With r²SCAN+rVV10, we obtain for a loss peak (mostly the O-H stretch of hydrogen-bonded OH bonded to two Hf) in the infrared difference spectrum (after less before, reacting groups only, field normal to the surface, 20 cm-1 line width) of the step O-H* + O-HfCl3* → (O)2HfCl2* + HCl (earlier: HfCl4 binds at O-H and loses Cl as HCl) on a-HfO2 (6.7 OH/nm²) (1.2 nm² supercell) (remark: such values missed their lab check in r2SCAN+rVV10; one small patch, and a learned potential made the glass; the product may have lower forms) a harmonic wavenumber of 2540 cm-1. Calculations on the band of the Si-O stretch of O bonded to Mo and Si (one mode per cell) at the reacting site after the step O-MoOCl3* + H2O → O-MoOCl2(OH)* + HCl (earlier: MoOCl4 binds at O-H and loses Cl as HCl) on α-cristobalite SiO2(101) with 4.9 single silanols per nm² (1.6 nm² cell) with GGA-PBEsol (remark: such values missed their lab check in r2SCAN+rVV10; the product may have lower forms) yield a harmonic wavenumber of 987 cm-1. Calculations on the band of the antisymmetric N-H stretch of weakly hydrogen-bonded NH2 bonded to Si (the lower in wavenumber of 2 such; 2 modes per cell) at the reacting site after the step N-H* + HfI4 → N-HfI3* + HI on β-Si3N4(0001) (NH2: 6.0 nm⁻², NH: 6.0 nm⁻²) (1.5 nm² supercell) with GGA-PBEsol (remark: such values missed their lab check in r2SCAN+rVV10; the product may have lower forms) yield a harmonic wavenumber (intensity-weighted mean) of 3477 cm-1. With r²SCAN+rVV10, we obtain for a loss peak (mostly the bend of OH bonded to Ga and In; the lower in wavenumber of 2 such) in the infrared difference spectrum (after less before, reacting groups only, field normal to the surface, 20 cm-1 line width) of the step O-H* + O-WF5* → (O)2WF4* + HF (earlier: WF6 binds at O-H and loses F as HF) on a-InGaZnO4 (6.9 OH/nm²) (1.2 nm² supercell) (remark: such values missed their lab check in r2SCAN+rVV10; one small patch, and a learned potential made the glass; the product may have lower forms) a harmonic wavenumber of 1026 cm-1. Calculations on the band of the symmetric Si-C stretch of C bonded to four Si (mixed with the motion of the slab's own bonds; skeletal bend at C bonded to four Si; one mode per cell) at the reacting site after the step SiH2Cl2(g) → SiHCl2* + H* (at the two atoms of one dimer (bare Si and bare C)) on clean, 2×1-reconstructed (001) face of silicon (2.4 nm² supercell) with rev-vdW-DF2 (remark: the product may have lower forms) yield a harmonic wavenumber of 562 cm-1. With HSE06 at r²SCAN's lattice, we obtain for B incorporated on the Ge sublattice in alpha-quartz GeO2 (charge -1, C2 symmetry, local vibrational mode: the 3rd highest of 4, in a phonon gap) (remark: its lab check passed, but had no case like this) a harmonic wavenumber of 793 cm-1. With r²SCAN, we obtain for Be incorporated on the Ga sublattice complexed with Be incorporated on the Ga sublattice in wurtzite GaN [P6_3mc] (charge -1, Cs symmetry, local vibrational mode: the 2nd highest of 9) (remark: may lie within the host's longitudinal optical band) a harmonic wavenumber of 765 cm-1. Calculations on the band of the umbrella of CH3 bonded to Si (3 modes per cell) at the reacting site after the step O-H* + SiMe3(NMe2) → O-SiMe3* + HNMe2 on GaAs(110) fully covered with Ga–OH and As–H groups (one adsorbate per top-layer Ga or As) (1.4 nm² supercell) with GGA-PBEsol (remark: the product may have lower forms) yield a harmonic wavenumber (intensity-weighted mean) of 1197 cm-1. Calculations on N on O's site next to N on O's site in monoclinic ZrO2 [P21/c] (charge +1, at a 3-fold site of O, C1 symmetry, local vibrational mode: the only one, mainly a stretch of N-N) with r²SCAN (remark: its lab check passed, but had no case like this) yield a harmonic wavenumber of 1140 cm-1 and a harmonic wavenumber (¹⁵N in place of ¹⁴N at both of the defect's N) of 1101 cm-1. Calculations on C incorporated on the O sublattice complexed with F incorporated on the O sublattice in bixbyite In2O3 (charge -1, C1 symmetry, local vibrational mode: the highest of 3) with PBEsol at r²SCAN's lattice (remark: its lab check passed, but had no case like this) yield a harmonic wavenumber of 724 cm-1. With HSE06 at r²SCAN's lattice, we obtain for P on In's site next to interstitial H in zinc-blende InP [F-43m] (charge +1, C3v symmetry, local vibrational mode: the highest of 9 found about its light atoms, mainly a stretch of P-H) (remark: further local modes may be missing) a harmonic wavenumber (64-site cell, one k-point) of 2335 cm-1.